DFT results

Formula  Symmetry  System  Theory  Result
Ta$_2$NbGe$_6$  C222  -  r2SCAN meta-GGA  E$_{form}$ -0.24 eV per atom
Ga$_2$NAs  R3m  (11$\bar{2}$0) surface, 5.5 Å thick film  PET-MAD-S 1.6 (machine-learned potential)  surface energy 0.50 J m-2
Te2Se  C2  -  DFT-LDA  mean atomic volume 28.8 Å³ per atom
Mg$_3$Cd  Pm$\bar{3}$m  (111) surface, 10.0 Å thick film  r2SCAN meta-GGA  density of states N(E) averaged over approximately E$_F$ ± 0.2 eV 0.421 states/eV per atom